Ni7Co in R-3m, No. 166, in the Mn7Co lattice by HISS (remark: doubtful: the cell isn't fully relaxed) → calculated band gap 0.00 eV